First-principles data

crystal; symmetry; system; method; remark; result
N dangling bond (backed by three Ga) with O in place of the N near the interface of Al2SiO5 on GaN(0001); -; d = 1.2 Å into GaN, interface 2: N-polar GaN(000-1)/Al2SiO5; r²SCAN; "one site in one model; the same calculation in HSE06 missed its lab check"; E(+1/0) − EV, with EV of GaN 0.32 eV
gaseous SiF(NHtBu); -; name: (tert-butylamido)fluorosilicon; ωB97M-V//ωB97X-D3(BJ); not checked against measurements; adiabatic ionization potential 8.74 eV
amorphous SiO2 with 4.1 OH/nm²; -; "reaction O-H* + RuCp2 → O-Ru(C5H5)* + CpH (RuCp2 = bis(cyclopentadienyl)ruthenium) at a full inhibitor layer of butylphosphonic acid (bound by BuPO3H2 + OH* → PC4H10O3* + H2O; 3.4 per nm²), less one molecule per cell,, in-plane cell area 1.45 nm²"; r2SCAN+rVV10; "not checked against measurements; one patch of a glass that a learned potential made; the slab has a lower form"; E(adsorbed products) − E(separated reactants) 0.70 eV
Au1 Ca1 In2; Cmcm; structure optimized with r2SCAN, axes chosen so that b > c > a; LAK; -; "ballistic conductance per unit area across the (001) plane 0.347 ×10¹⁵ S/m²; ballistic conductance per unit area across the (100) plane 0.407 ×10¹⁵ S/m²; ballistic conductance per unit area across the (010) plane 0.309 ×10¹⁵ S/m²; ballistic conductance per unit area across the (110) plane 0.396 ×10¹⁵ S/m²; ballistic conductance per unit area across the (101) plane 0.398 ×10¹⁵ S/m²; ballistic conductance per unit area across the (011) plane 0.348 ×10¹⁵ S/m²"